Calculated properties

crystal	symmetry	method	shear modulus μ [GPa]	Young's modulus [GPa]	ν	D_calc [g cm⁻³]	bulk modulus [GPa]	universal anisotropy index (5G_V/GR + KV/KR − 6)
Y2Pd2Ga intermetallic	Immm	DFT (r2SCAN)	31.3	85.3	0.36	7.40	102	1.2